{"compound": "Pb4SSe2Te", "space_group": "P2/m", "method": "HISS+SOC", "V/N [A^3/atom]": 29}
{"compound": "intermetallic SrMg5", "space_group": "#216", "method": "DFT (r2SCAN)", "D(E) averaged from about 0.2 eV below to about 0.2 eV above E_F [states/eV per atom]": 0.497, "direction-averaged ω_p [eV]": 4.994, "directionally averaged resistivity–mean free path product [10⁻¹⁶ Ω m²]": 15.50}
{"compound": "intermetallic MgAu2Sn", "space_group": "#123", "method": "rev-vdW-DF2", "remark": "doubtful: it includes the strain energy of another functional's geometry", "ΔH_f [eV atom⁻¹]": -0.2}
{"compound": "sodium lutetium sulfide (NaLuS2)", "space_group": "#166", "system": "+1.5% isotropic strain within the (0001) plane", "method": "DD-RSH-CAM", "calculated bandgap [eV]": 4.2}
{"compound": "intermetallic TiIr7", "space_group": "#225", "method": "DFT (LDA)", "ΔH_f [eV atom⁻¹]": -0.4}
{"compound": "silver indium bismuth sulfide AgIn2BiS2", "space_group": "#119", "method": "rMGGAC", "D(E) averaged from about 0.2 eV below to about 0.2 eV above E_F [states/eV per atom]": 0.107}
{"compound": "chromium tungsten antimonide Cr3WSb8", "space_group": "#89", "system": "-3.6% isotropic strain within the (110) plane", "method": "DFT (LDA)", "D(E) averaged from about 0.4 eV below to about 0.4 eV above E_F [states/eV per atom]": 0.742, "electron spin polarization in an energy window around E_F [%]": 23.16, "largest on-site spin moment [μ_B]": 2.581}
{"compound": "vanadium indium nitride V2InN", "space_group": "#194", "method": "MACE-MPA-0 (machine-learned potential)", "VRH shear modulus G [GPa]": 51.38, "VRH-averaged elastic modulus E [GPa]": 133.5, "elastic modulus C11 [GPa]": 180.0, "elastic modulus C12 [GPa]": 51.87, "elastic modulus C13 [GPa]": 73.31, "elastic modulus C33 [GPa]": 266.1}
{"compound": "B3 N2 P1", "space_group": "#156", "method": "GFN1-xTB (tight binding)", "elastic modulus C33 [GPa]": 697.3, "elastic modulus C44 [GPa]": 194.8, "Poisson's ratio from the Hill-averaged bulk and shear moduli": 0.175, "Vickers hardness predicted by an empirical model [GPa]": 33.38, "v_L (polycrystal) [km s⁻¹]": 13.20, "aggregate shear-wave velocity V_S [km s⁻¹]": 8.280}
{"compound": "Be3HgS4", "space_group": "P-43m", "method": "PET-OMAD-S (machine-learned potential)", "VRH shear modulus G [GPa]": 41.29, "VRH-averaged elastic modulus E [GPa]": 106.7, "ω_max(Γ) of the simulation cell [1/cm]": 561.4, "excess enthalpy over a mechanical mixture of F-43m BeS and F-43m HgS [meV/atom]": 88.59, "Poisson's ratio from the Hill-averaged bulk and shear moduli": 0.292, "v_L (polycrystal) [km s⁻¹]": 5.624}
{"compound": "intermetallic NbAl", "space_group": "#227", "method": "DFT (PBEsol)", "remark": "doubtful", "average Fermi velocity [10⁵ m/s]": 3.963}
{"compound": "Cd2ScZn", "space_group": "F-43m", "method": "DFT (r2SCAN)", "electron-phonon interaction constant lambda": 0.319, "electron mean free path λ (300 K) [nm]": 9.937}
{"compound": "Al4 As1 N2 P1", "space_group": "#25", "method": "MACE-MPA-0 (machine-learned potential)", "remark": "doubtful: it relaxed to a cell whose proportions differ from the given one's by over 8%", "V/N [A^3/atom]": 15}
{"compound": "Ag2 S3 Sc2 Se1", "space_group": "#5", "system": "-1% isotropic strain within the (001) plane", "method": "DFT (r2SCAN)", "V/N [A^3/atom]": 25}
{"compound": "Al1 As1 In3 N3", "space_group": "#8", "method": "hybrid DFT (HSE06)", "calculated bandgap [eV]": 0.6}
{"compound": "hafnium ruthenium boride HfRu2B2", "space_group": "#139", "method": "hybrid DFT (HSE06)", "V/N [A^3/atom]": 12}
{"compound": "cadmium(II) sulfate (CdSO4)", "space_group": "#63", "method": "DFT (PBEsol)", "K_0 [GPa]": 60}
{"compound": "calcium diiodide (CaI2)", "space_group": "#189", "method": "DFT (PBEsol)", "remark": "without LO-TO splitting", "highest phonon wavenumber at q = 0 (without LO–TO splitting) [1/cm]": 152}
{"compound": "Au2CrO2", "space_group": "P-3m1", "system": "+0.5% biaxial strain in the (0001) plane", "method": "CHGNet 0.3.0 (machine-learned potential)", "remark": "without LO-TO splitting", "highest phonon wavenumber at q = 0 (without LO–TO splitting) [1/cm]": 471}
{"compound": "sodium rhodium boride NaRh3B", "space_group": "#191", "method": "mBEEF", "remark": "doubtful", "D(E) averaged from about 0.2 eV below to about 0.2 eV above E_F [states/eV per atom]": 0.859}
{"compound": "BaPb2F6", "space_group": "Immm", "method": "DFT (LDA)", "remark": "doubtful: it includes the strain energy of another functional's geometry", "ΔH_f [eV atom⁻¹]": -3.1}
{"compound": "barium strontium hafnium sulfide Ba3SrHf2S8", "space_group": "#5", "method": "WC", "V/N [A^3/atom]": 29}
{"compound": "intermetallic AuPd", "space_group": "#59", "method": "DFT (PBEsol)", "V/N [A^3/atom]": 16}
{"compound": "CsNa2Bi", "space_group": "Pmmn", "system": "at 3 GPa", "method": "OFR2", "calculated lowest direct bandgap [eV]": 0.784}